Calculations on MnIr3 in Pm-3m, cubic with DFT (r2SCAN) yield a density of states within about 0.2 eV of the Fermi level of 1.051 states/eV per atom, a mean Fermi velocity of 3.646 10⁵ m/s, a spin polarisation near the Fermi level of 64.19 % and a largest spin moment on one atom of 3.157 μB. Calculations on FeNi2Ga in P4/mmm (at 2.5 GPa) with rVV10 yield a density of states within about 0.2 eV of the Fermi level of 0.899 states/eV per atom, a mean Fermi velocity of 1.951 10⁵ m/s, a spin polarisation near the Fermi level of -76.06 %, a largest spin moment on one atom of 2.434 μB, a magnetocrystalline anisotropy (positive for an easy axis) of 0.063 meV/atom and a magnetocrystalline anisotropy per volume (positive for an easy axis) of 0.858 MJ/m³. Calculations on Rb2K2Zn2SnSi in Amm2 with MACE-MPA-0 (machine-learned potential) yield a lowest optical phonon at the zone centre (negative if imaginary) of 40.23 cm⁻¹. Calculations on delafossite LaCuO2 in R-3m, rhombohedral (+3% biaxial strain in the (11-20) plane) with DFT (PBEsol) yield an energy relative to the unstrained cell of 18.76 meV/atom and a mean in-plane stress, positive in tension of 5.543 GPa. Calculations on C13H10N4Se5 in C2, monoclinic with rVV10 yield a computed band gap of 0.6 eV. With DFT (r2SCAN), we obtain for Pd5Zn3 in Cmmm, orthorhombic a computed band gap of 0.0 eV. Calculations on C7H7BrN2S in P-1, triclinic (at 2 GPa) with rVV10 yield a computed band gap of 2.9 eV. With DFT (r2SCAN), we obtain for Zn2SeTe in Pmmn, orthorhombic an energy of formation of -0.4 eV per atom. Calculations on silver thioarsenate in Pmn2_1, orthorhombic (+2% biaxial strain in the (100) plane) with TASK yield a hole mass (harmonic mean over directions) of 0.949 m_e. Calculations on chalcopyrite CuBSe2 (-4.5% biaxial strain in the (001) plane) with DFT (PBEsol) yield a volume of 16 Å³ per atom. With DFT (PBEsol), we obtain for Cu4ZnHgGe2S2Se6 in Cm (+3% biaxial strain in the (001) plane) a volume of 22 Å³ per atom. Calculations on CdZnTe2 in Pmn2_1, orthorhombic with vdW-DF-C09 (remark: doubtful: it includes the strain energy of another functional's geometry) yield an energy relative to the I-42d order of 4.440 meV/atom. Calculations on Ta5W4Mo in P4/mmm, tetragonal (-1.5% uniaxial strain along [110]) with optB88-vdW yield a density of states within about 0.2 eV of the Fermi level of 0.663 states/eV per atom. Calculations on LaZn2In in Cmcm with DFT (PBEsol) yield a volume of 21 Å³ per atom. With DFT (r2SCAN), we obtain for ScTaPt4Ga2 in P-6m2 (at 6 GPa) a computed band gap of 0.0 eV. Calculations on SrCo3V4O12 in Im-3, cubic (on the lattice of CaCo3V4O12) with DFT (r2SCAN) yield a net moment of 0.7 μB per atom. Calculations on r-boron nitride in R3m, rhombohedral (+1.5% shear strain between [1-100] and [11-20]) with DFT-LDA (remark: doubtful) yield a hole mass (harmonic mean over directions) of 0.894 m_e. Calculations on RuPdNi2B2 in Fmm2 (-2.4% biaxial strain in the (010) plane, other dimensions held) with DFT (PBEsol) (remark: doubtful: the average over energy may be far from the value at the Fermi level itself, and can even change the other way) yield a density of states within about 0.2 eV of the Fermi level of 0.428 states/eV per atom. With hybrid DFT (HSE06), we obtain for Ta4Ir5P5 in I-4 (at 4 GPa) a volume of 17 Å³ per atom. Calculations on copper(II) tantalate in P4_2/mnm, tetragonal (-4.5% uniaxial strain along [110]) with DFT (r2SCAN) yield a net moment of 0.1 μB per atom. With PBEsol+SOC, we obtain for Ti3Co4 in I4/mmm, tetragonal a net moment of 0.7 μB per atom. Calculations on CdHgSeTe in Pmm2, orthorhombic (+3% biaxial strain in the (010) plane) with hybrid DFT (HSE06) yield a computed band gap of 0.2 eV. Calculations on Sr3RuFe2O9 in P-3m1 (-1% biaxial strain in the (11-20) plane) with DFT (r2SCAN) yield a net moment of 0.7 μB per atom. With DFT (r2SCAN), we obtain for C40 titanium disilicide (-1% biaxial strain in the (10-10) plane) a density of states within about 0.2 eV of the Fermi level of 0.364 states/eV per atom, an energy relative to the unstrained cell of 3.658 meV/atom and a mean in-plane stress, positive in tension of -4.255 GPa.